Compound	Symmetry	Case	Functional	Result
ZrTiZn17	No. 160	-	DFT-r2SCAN	formation enthalpy -0.1 eV per atom
Nb2NiZn	No. 123	-	DFT-r2SCAN	bulk elastic modulus 174 GPa
CsTlZnF6	Imma	-	DFT-HSE06	calculated smallest direct gap 3.68 eV; bandgap calculated with spin–orbit coupling (SOC) 3.69 eV; calculated minimum direct band gap with spin-orbit coupling 3.69 eV
BiMnSbO6	P42nm	121Sb Mössbauer spectrum	DFT-r2SCAN	Sb isomer shift δ (vs. InSb) 7.23 mm/s; eQV_zz(Sb) -2.60 mm/s; principal EFG component Vzz at the Sb site 5.93 ×10²¹ V/m²; EFG asymmetry parameter η at the Sb site 0.02
CuBrCl3	No. 2	-	r2SCAN+rVV10	formation enthalpy -0.5 eV per atom
HfNiZnAl	F-43m	-	DFT-r2SCAN	unscreened plasma frequency 5.31 eV; Fermi velocity vF (rms) 6.95 ×10⁵ m/s; ρλ 12.2 ×10⁻¹⁶ Ω m²
Pd3PtSb	No. 12	-	DFT-r2SCAN	reflectivity at 450 nm 51 %; reflectivity at 550 nm 55 %; reflectivity at 633 nm 58 %; reflectivity at 650 nm 60 %
RuO4	C2/c	-	DFT-HSE06	calculated smallest direct gap 3.62 eV; bandgap calculated with spin–orbit coupling (SOC) 3.54 eV
Cs2(O2)(OH)	No. 69	-	DFT-r2SCAN	formation enthalpy -1.1 eV per atom
BaCaTaN3	Cmcm	-	DFT-r2SCAN	nearest-neighbour bond length d(Ta–N) 1.91 Å; nearest-neighbour bond length d(Ca–N) 2.35 Å; nearest-neighbour bond length d(Ba–N) 2.93 Å
K2Fe(SO4)2·2H2O	P-1	-	r2SCAN+U	volume 12 A^3/atom
MgVF5	No. 15	-	r2SCAN+U	formation energy relative to the convex hull 36 meV per atom; ρ_calc 3.29 g/cc